First-principles data

Crystal  System  Method  Interatomic distance r(Si-Sn) for the bond to the departing group [Å]  Imaginary frequency magnitude [1/cm]
the second transition state in the aqueous cleavage of the Si-Sn bond of SiH2(OH)-SnH3 (a cluster model of SiGeSn) by HF2⁻  3 further explicit waters, etchant at 1 mol/L, associative path; at this point: Si-Sn breaks  B3LYP-D4/C-PCM  3.019  51